Calculated properties

DFT-PBEsol predicts that tetragonal BiLi [P4/mmm] (at 2 GPa) has a mean Fermi speed of 14.45 10⁵ m/s.
revPBE gives δ-HfN (remark: doubtful) a mean Fermi speed of 11.25 10⁵ m/s.
DFT-r2SCAN gives CsCl-type CaPd [Pm-3m] (remark: doubtful) a mean Fermi speed of 7.158 10⁵ m/s.
AM05 gives rhombohedral AgNi [R-3m] (on the lattice of NiCu) a mean Fermi speed of 3.807 10⁵ m/s and a largest atomic spin magnetic moment of 0.120 Bohr magnetons.
DFT-PBE predicts that L10 CuNi has a mean Fermi speed of 3.068 10⁵ m/s.
DFT-r2SCAN gives SnCdS2 [P4/mmm] (remark: doubtful) a mean Fermi speed of 6.912 10⁵ m/s.
TPSS predicts that TlGaBi2 [P-4m2] (on the lattice of InGaBi2) has a mean Fermi speed of 6.540 10⁵ m/s.
DFT-PBEsol gives orthorhombic CPbSnTi [Pmm2] (at 2 GPa) (remark: doubtful) a mean Fermi speed of 4.040 10⁵ m/s.